{"compound": "ThAl2CaO6", "space_group": "#31", "method": "r2SCAN", "density ρ [g/cm³]": 6.68, "formation energy with respect to competing phases [meV per atom]": 27, "cohesive energy (E_coh) [eV per atom]": 6.78}
{"compound": "ScAlO3", "space_group": "R3c", "method": "r2SCAN+rVV10", "density ρ [g/cm³]": 4.11, "formation energy with respect to competing phases [meV per atom]": 50, "cohesive energy (E_coh) [eV per atom]": 6.89, "experimental value": "ScAlO3 (perovskite, Pnma): density = 4.28 g/cm³"}
{"compound": "HfF4", "space_group": "P42/m", "method": "r2SCAN", "density ρ [g/cm³]": 7.11, "formation energy with respect to competing phases [meV per atom]": -404, "cohesive energy (E_coh) [eV per atom]": 6.05, "experimental value": "HfF4 (C2/c): cohesive energy = 5.97 eV per atom (heats of formation); HfF4 (monoclinic, C2/c): density = 7.13 g/cm³"}
{"compound": "perovskite CuKF3", "space_group": "#140", "method": "r2SCAN+rVV10", "density ρ [g/cm³]": 4.08, "formation energy with respect to competing phases [meV per atom]": -36, "cohesive energy (E_coh) [eV per atom]": 3.97}
{"compound": "NaMg4AlP4", "space_group": "C2/m", "method": "LAK", "density ρ [g/cm³]": 2.28}
{"compound": "Li2GeSiO5", "space_group": "#8", "method": "r2SCAN", "density ρ [g/cm³]": 2.58, "formation energy with respect to competing phases [meV per atom]": 102, "cohesive energy (E_coh) [eV per atom]": 5.21}
{"compound": "AlRhY2", "space_group": "#225", "method": "PBEsol", "density ρ [g/cm³]": 6.03, "D(EF) [per eV per atom]": 0.51}
{"compound": "Na2ThP2", "space_group": "P-3m1", "method": "r2SCAN", "density ρ [g/cm³]": 4.59, "formation energy with respect to competing phases [meV per atom]": -38, "cohesive energy (E_coh) [eV per atom]": 4.02}
{"compound": "BaTiP2O8", "space_group": "#12", "method": "r2SCAN+rVV10", "density ρ [g/cm³]": 3.82, "formation energy with respect to competing phases [meV per atom]": -33, "cohesive energy (E_coh) [eV per atom]": 6.10}
{"compound": "Y2SI2", "space_group": "#166", "method": "r2SCAN+rVV10", "density ρ [g/cm³]": 5.19, "formation energy with respect to competing phases [meV per atom]": -49, "cohesive energy (E_coh) [eV per atom]": 4.81, "D(EF) [per eV per atom]": 0.25}
{"compound": "AlI2Br", "space_group": "Cmc21", "method": "r2SCAN+rVV10", "density ρ [g/cm³]": 3.86, "formation energy with respect to competing phases [meV per atom]": 41, "cohesive energy (E_coh) [eV per atom]": 2.90}
{"compound": "Au3Ca2Sb", "space_group": "#25", "method": "r2SCAN", "density ρ [g/cm³]": 9.43, "formation energy with respect to competing phases [meV per atom]": 47, "cohesive energy (E_coh) [eV per atom]": 3.62, "D(EF) [per eV per atom]": 0.35}
{"compound": "Al6Ga5", "space_group": "#139", "method": "r2SCAN", "density ρ [g/cm³]": 4.60, "cohesive energy (E_coh) [eV per atom]": 3.18, "D(EF) [per eV per atom]": 0.294}
{"compound": "Ti2N", "space_group": "#164", "method": "r2SCAN", "density ρ [g/cm³]": 4.93, "cohesive energy (E_coh) [eV per atom]": 6.15, "D(EF) [per eV per atom]": 0.754, "experimental value": "Ti2N (P42/mnm): density = 4.913 g/cm³ (X-ray density)"}
{"compound": "BeP2N4", "space_group": "#148", "method": "optB86b-vdW", "density ρ [g/cm³]": 3.22, "formation energy with respect to competing phases [meV per atom]": -119}
{"compound": "Tl2Mg", "space_group": "#139", "method": "r2SCAN", "density ρ [g/cm³]": 9.10, "cohesive energy (E_coh) [eV per atom]": 1.94, "D(EF) [per eV per atom]": 0.40}